Computed values

Q: What does rev-vdW-DF2 + harmonic transition-state theory give for inward diffusion of F at the Cu(110) surface (1.8 F atoms/nm², from its most stable site on the surface to that 2.15 to 4.3 Å deep) (remark: not checked against measurements; has an imaginary mode, so a lower structure may lie near; a whole plane shifted sideways, so it may depend on the slab's size; the saddle leads to a state with a displaced host atom)?
A: The log10 k (k in s⁻¹) at 200 °C is -21.8, the log10 k (k in s⁻¹) at 300 °C is -15.8 and the log10 k (k in s⁻¹) at 400 °C is -11.6.